Computed values

| Compound | Space group | System | Method | Calculated smallest direct gap [eV] |
|---|---|---|---|---|
| CdHg₃ZnSe₅ | #44 | under 8 GPa | B3PW91 | 1.014 |
| InAl₂PAs₂ | #119 | - | M05 | 2.901 |
| Sb4Se4BrCl3 | P3m1 | -2.4% uniaxial strain along [1-100] | r²SCAN+D3(BJ) | 1.181 |
| YPSe4 | P-1 | at 0.5 GPa | HSEsol | 2.119 |